DFT results

At the PBE0-D3(BJ) level, gaseous MoF4 shows a permanent dipole moment of 0.02 D, a highest occupied molecular orbital eigenvalue, ε$_{HOMO}$ of -7.46 eV, a calculated ε$_{LUMO}$ − ε$_{HOMO}$ of 4.89 eV, a ZPE of 19.9 kJ/mol, a standard molar entropy S°_m(298 K) of 343 J/(mol K) and a strongest IR band position (harmonic) of 685 cm-1.
According to scalar-relativistic r2SCAN, the In + Sb system (two neutral atoms in free space) (lowest-lying state found, taken as positive with the positive pole at Sb) has a permanent dipole moment (PDM) at R = 1.4 Å of -0.77 D, a permanent dipole moment (PDM) at R = 1.5 Å of -1.05 D, a permanent dipole moment (PDM) at R = 1.6 Å of -1.31 D, a permanent dipole moment (PDM) at R = 1.8 Å of -1.80 D, a permanent dipole moment (PDM) at R = 2 Å of -2.23 D and a permanent dipole moment (PDM) at R = 2.2 Å of -1.08 D.
According to scalar-relativistic r2SCAN, the Cd + Xe system (two neutral atoms in free space) (lowest-lying state found, taken as positive with the positive pole at Xe) has a permanent dipole moment (PDM) at R = 0.35 Å of 0.14 D, a permanent dipole moment (PDM) at R = 0.4 Å of 0.52 D, a permanent dipole moment (PDM) at R = 0.45 Å of 2.03 D, a permanent dipole moment (PDM) at R = 0.5 Å of 3.10 D, a permanent dipole moment (PDM) at R = 0.6 Å of -1.74 D and a permanent dipole moment (PDM) at R = 0.7 Å of 1.31 D.
According to ωB97X-D3(BJ), gaseous Rh(MeCp) has a permanent dipole moment of 1.52 D.
According to ωB97M-V without VV10//ωB97X-D3(BJ), gaseous Ge(tBu)Cl3 (name: (tert-butyl)trichlorogermane) has a total dipole moment of 3.23 D.
At the ωB97X-D3(BJ) level, gaseous Ru(SiH3)2(tmm)(CO)2 (tmm: trimethylenemethane) shows a permanent dipole moment of 3.17 D.
At the scalar-relativistic r2SCAN level, the Cu + Ge system (two neutral atoms in free space) (lowest-lying state found, taken as positive with the positive pole at Ge) shows a permanent dipole moment (PDM) at R = 0.6 Å of 1.27 D, a permanent dipole moment (PDM) at R = 0.7 Å of 0.25 D, a permanent dipole moment (PDM) at R = 0.8 Å of -0.36 D, a permanent dipole moment (PDM) at R = 0.9 Å of -0.91 D, a permanent dipole moment (PDM) at R = 1 Å of 0.67 D and a permanent dipole moment (PDM) at R = 1.1 Å of 0.43 D.
According to PBE0-D3(BJ), gaseous WO2I2 has a permanent electric dipole moment of 2.52 D, an orbital energy of the HOMO, ε$_{HOMO}$ of -8.41 eV, a calculated HOMO–LUMO separation of 4.86 eV, a zero-point energy of 20.7 kJ/mol and a S° at 298 K of 380 J/(mol K).
According to ωB97X-D3(BJ), gaseous Ir(cyclo[C(CH2)CHCHCHCH])(chd) (chd: 1,3-cyclohexadiene) has a permanent dipole moment of 0.52 D.
According to scalar-relativistic r2SCAN, the Ar + Re system (two neutral atoms in free space) (lowest-lying state found, taken as positive with the positive pole at Re) has a permanent dipole moment (PDM) at R = 0.7 Å of -0.30 D, a permanent dipole moment (PDM) at R = 0.8 Å of 1.57 D, a permanent dipole moment (PDM) at R = 0.9 Å of -1.18 D, a permanent dipole moment (PDM) at R = 1 Å of -0.05 D, a permanent dipole moment (PDM) at R = 1.1 Å of -0.12 D and a permanent dipole moment (PDM) at R = 1.2 Å of 0.19 D.
According to PBE0-D3(BJ), gaseous [Mo(OEt)4]2 (remark: a ground state's spin is unsure) has a permanent dipole moment of 0.22 D, a highest occupied molecular orbital eigenvalue, ε$_{HOMO}$ of -4.96 eV, a calculated ε$_{LUMO}$ − ε$_{HOMO}$ of 3.74 eV, a ZPE of 1482.5 kJ/mol, a standard molar entropy S°_m(298 K) of 969 J/(mol K) and a strongest IR band position (harmonic) of 1090 cm-1.
According to ωB97M-V without VV10//ωB97X-D3(BJ), gaseous TaCl3(OMe) (name: trichloro(methoxo)tantalum) has a total dipole moment of 3.75 D.